Calculated properties

[r²SCAN] full-Heusler ScNi2Sn (100) surface, top layer a half layer of Ni, then ScSn: vertical relaxation of surface nickel (negative towards the centre of the slab) = -0.33 Å
[r²SCAN] MnCuAs in Pnma, (100) surface, ending in Mn over Cu: vertical relaxation of surface manganese (negative towards the centre of the slab) = -0.43 Å
[r²SCAN] Cu2ZrTe2Se (20-1) surface in C2/m, #12, top layer Se, then Te: vertical relaxation of surface selenium (negative towards the centre of the slab) = -0.04 Å
[r²SCAN] LaMnIrGe2 (001) surface in I-4m2, #119, top layer a half layer of La, then Ge: vertical relaxation of surface lanthanum (negative towards the centre of the slab) = -0.36 Å
[r²SCAN] Hf5Al3N (10-11) surface in P6_3/mcm, #193, top layer a half layer of HfAl, then HfAl and Hf: vertical relaxation of surface hafnium (negative towards the centre of the slab) = -0.38 Å, vertical relaxation of surface aluminum (negative towards the centre of the slab) = -0.12 Å
[r²SCAN] NdSF (100) surface in P4/nmm, #129, top layer a half layer of NdSF, then NdSF: vertical relaxation of surface fluorine (negative towards the centre of the slab) = 1.12 Å, vertical relaxation of surface neodymium (negative towards the centre of the slab) = 0.06 Å, vertical relaxation of surface sulfur (negative towards the centre of the slab) = 0.00 Å
[r²SCAN] delafossite SmCuO2 (01-12) surface, top layer O, then SmCu: vertical relaxation of surface oxygen (negative towards the centre of the slab) = -0.15 Å
[r²SCAN+U] Co(VO)2(PO4)2 (010) surface in P2_1/c, #14, top layer a half layer of O, then V: vertical relaxation of surface oxygen (negative towards the centre of the slab) = -0.01 Å
[r²SCAN] Sc5Ir4Ag in P4/mmm, (101) surface, ending in ScIr over ScIr and ScAg: vertical relaxation of surface scandium (negative towards the centre of the slab) = -0.14 Å, vertical relaxation of surface iridium (negative towards the centre of the slab) = -0.27 Å
[r²SCAN] NaBa4Sb3O12 in Im-3m, (100) surface, ending in half a plane of Ba4O2 over O: vertical relaxation of surface barium (negative towards the centre of the slab) = -0.13 Å, vertical relaxation of surface oxygen (negative towards the centre of the slab) = -0.11 Å
[r²SCAN+U] MnSiF6 in R-3, (01-12) surface, ending in F over 2 F: vertical relaxation of surface fluorine (negative towards the centre of the slab) = 0.02 Å
[r²SCAN] YCuOSe (101) surface in P4/nmm, #129, top layer Y, then CuO: vertical relaxation of surface yttrium (negative towards the centre of the slab) = -0.20 Å
[r²SCAN] Ca2PdAuAs2 (0001) surface in P-6m2, #187, top layer a half layer of AuAs, then Ca: vertical relaxation of surface gold (negative towards the centre of the slab) = -0.09 Å, vertical relaxation of surface arsenic (negative towards the centre of the slab) = -0.16 Å
[r²SCAN] Ba4Sn3O10 (001) surface in I4/mmm, #139, top layer O, then Ba: vertical relaxation of surface oxygen (negative towards the centre of the slab) = -0.02 Å
[r²SCAN] CuAlGeS4 (110) surface in I-4, #82, top layer a half layer of GeS2, then CuAlS2: vertical relaxation of surface germanium (negative towards the centre of the slab) = -0.79 Å
[r²SCAN] Zr4GeN2 (001) surface in Cmcm, #63, top layer a half layer of ZrGe, then Zr: vertical relaxation of surface germanium (negative towards the centre of the slab) = -0.13 Å, vertical relaxation of surface zirconium (negative towards the centre of the slab) = -0.18 Å
[r²SCAN] BaPd in Cmcm, (010) surface, ending in Ba over Pd: vertical relaxation of surface barium (negative towards the centre of the slab) = 0.05 Å
[r²SCAN] Hf in P6/mmm, (10-11) surface, ending in Hf over Hf and Hf: vertical relaxation of surface hafnium (negative towards the centre of the slab) = -0.01 Å
[r²SCAN] PrB3O6 (010) surface in C2/c, #15, top layer 2 B, then 2 O: vertical relaxation of surface boron (negative towards the centre of the slab) = -0.39 Å
[r²SCAN] ZnGa2SiAs4 (001) surface in I-42m, #121, top layer a half layer of Ga, then 2 As: vertical relaxation of surface gallium (negative towards the centre of the slab) = -1.18 Å
[r²SCAN] NdZnSn (10-14) surface in P6_3/mmc, #194, top layer Zn, then Sn: vertical relaxation of surface zinc (negative towards the centre of the slab) = -0.72 Å
[r²SCAN] In2BP3O12 (10-12) surface in P6_3/m, #176, top layer O (out of InO), then a half layer of O, a half layer of O, a half layer of O, a half layer of O, P, P, In (out of InO) and 2 O: vertical relaxation of surface oxygen (negative towards the centre of the slab) = 0.07 Å
[r²SCAN] Ti5Ga2C3 (01-12) surface in R-3m, #166, top layer Ga, then Ti, Ti, C and TiC: vertical relaxation of surface gallium (negative towards the centre of the slab) = -0.37 Å
[r²SCAN] Sr(AsF6)F (001) surface in P-1, #2, top layer F, then F: vertical relaxation of surface fluorine (negative towards the centre of the slab) = -0.06 Å
[r²SCAN] ScNi2Si2 in I4/mmm, (001) surface, ending in half a plane of Sc over Si: vertical relaxation of surface scandium (negative towards the centre of the slab) = -0.42 Å
[r²SCAN] BaGaN (20-1) surface in C2/m, #12, top layer Ba, then Ga: vertical relaxation of surface barium (negative towards the centre of the slab) = -0.08 Å
[r²SCAN] Co2Ni3Cu in P4/mmm, (100) surface, ending in half a plane of Ni over Co2Cu: vertical relaxation of surface nickel (negative towards the centre of the slab) = -0.11 Å
[r²SCAN] glaserite K3Na(SO4)2 (0001) surface, top layer a half layer of Na, then K: vertical relaxation of surface sodium (negative towards the centre of the slab) = -0.29 Å
[r²SCAN] Rb2PbCr2O8 (0001) surface in R-3m, #166, top layer Rb, then 3 O: vertical relaxation of surface rubidium (negative towards the centre of the slab) = -0.10 Å
[r²SCAN] SnSi2O6 (110) surface in C2/c, #15, top layer O, then SnO: vertical relaxation of surface oxygen (negative towards the centre of the slab) = 0.17 Å
[r²SCAN] Ba3CaIr2O9 in P-3m1, (10-10) surface, ending in half a plane of O over O: vertical relaxation of surface oxygen (negative towards the centre of the slab) = -0.29 Å
[r²SCAN] Ta4Nb3 in R-3m, (10-17) surface, ending in Ta4Nb3 over Ta4Nb3: vertical relaxation of surface tantalum (negative towards the centre of the slab) = -0.12 Å, vertical relaxation of surface niobium (negative towards the centre of the slab) = -0.10 Å